Simulation summary

With HSE06, we obtain for Si substituting for O in rhombohedral BaTiO3 in R3m (1 in 21) a theoretical widest gap near the Fermi level of 1.842 eV, a theoretical gap between filled and empty levels of 1.842 eV, a net spin moment of the cell of 2 μB and a largest spin moment on one atom of 0.722 μB. Measurements on undoped BaTiO3 (P4mm) find a band gap of 3.1 eV (bulk).
With PBEsol, we obtain for the (10-10) face of Al2CIn in P6_3/mmc (13.5-Å-thick slab) a work function of 3.64 eV.
Calculations on a neutral strontium-on-calcium antisite (next to 4 Ba and 8 Ca) in Ba4Ca5Sr4 in P-1 (supercell of 26 atoms) with PBEsol yield a density of states within about 0.4 eV of the Fermi level of 1.593 states/eV per atom.
Calculations on a neutral Xe interstitial in SrCuBiSe3 in P-1 (36-atom cell, from the pure elements) with r2SCAN yield a defect formation energy of 2.14 eV.
Calculations on O8Sr3Ta2 in R-3m with GW (G0W0 from HSE06) yield a median energy of the optical transitions of 11.09 eV.
With rVV10, we obtain for a nanosheet of GaInSTe in R3m (1L) an energy of formation of -0.38 eV/atom.
With WC, we obtain for dolomite-type B2MnO6Sn a theoretical widest gap near the Fermi level of 1.562 eV and a theoretical gap between filled and empty levels of 1.562 eV.
With HSE12, we obtain for NiPPt5 in P4/mmm (remark: not the ground state; doubtful) a density of states within about 0.4 eV of the Fermi level of 0.496 states/eV per atom.
With r2SCAN, we obtain for oxygen replacing sulfur in Ag2HgS2Se2Si in C2 (substituted fraction x = 1/8) a lattice constant a of 12.81 Å, a lattice constant b of 5.661 Å, a lattice constant c of 5.712 Å, a mean distance from the doped site to its nearest neighbour of 1.592 Å and a change in volume per atom of -2.299 %.
With PBEsol, we obtain for Na2O6TeTi in R-3 an elastic Debye temperature of 605.9 K.
With HSE06, we obtain for a neutral sulfur vacancy (next to 2 In and 1 Sc) in a sheet of InS3Sc (20 atoms per supercell, pure elements as reference) a defect formation energy of 2.15 eV.
With HSE06, we obtain for a neutral selenium-on-silver antisite in Ag4Se5Sn in I4/m (supercell of 40 atoms) a density of states within about 0.4 eV of the Fermi level of 0.331 states/eV per atom.
With r2SCAN, we obtain for ZrMnP in Pnma a density of states within about 0.4 eV of the Fermi level of 0.386 states/eV per atom, a spin polarisation near the Fermi level of -14.59 % and a largest spin moment on one atom of 2.567 μB.
With SOGGA, we obtain for the (110) face of Al3Co2Cu in P4/mmm (4.0-Å-thick slab) (remark: doubtful: it includes the strain energy of another functional's geometry) a surface energy of 2.27 J/m2.
With r2SCAN+D3(BJ)-ATM, we obtain for the (100) surface of SrTeO4 in Pbcn (8.4 Å film) an ionization energy of 6.69 eV.
Calculations on Sn substituting for Sc in ScSCl in Pmmn (1 in 8) with rev-vdW-DF2 (remark: doubtful) yield a theoretical widest gap near the Fermi level of 0.917 eV.
With MACE-MPA-0 (machine-learned potential), we obtain for a neutral H interstitial in α-NbO2 in I41/a (48-atom cell, O-rich) a defect formation energy of 0.61 eV.
Calculations on a neutral Si vacancy in NbRh5Si in P4/mmm (28-atom cell) with v2-sregTM yield a density of states within about 0.4 eV of the Fermi level of 0.862 states/eV per atom.
With HSE03, we obtain for La5SnTe4 in I4/m a theoretical band gap of 0.00 eV.
With r2SCAN, we obtain for RbCdIrCl6 in C2 a volume of 29.8 Å³/atom.
With vdW-DF, we obtain for iron replacing indium in InSiTe3 in P-31m (substituted fraction x = 1/6) (remark: doubtful: the moment doesn't fit the electron count, so bands are partly filled on this k-mesh) a theoretical gap between filled and empty levels of 0.000 eV.
Calculations on a nanosheet of CaClO in C2/m (3L) with HISS yield an ionization energy of 9.22 eV.
Calculations on nitrogen replacing oxygen (next to 1 As and 3 H) in AsH4NaO5 in P2_1/m (10% N doping) with r2SCAN yield a net spin moment of the cell of 1 μB and a largest spin moment on one atom of 0.586 μB.
With LDA, we obtain for the (11-20) face of Ga3N2P in P3m1 (8.5-Å-thick slab) (remark: doubtful: it includes the strain energy of another functional's geometry) a surface energy of 0.88 J/m2.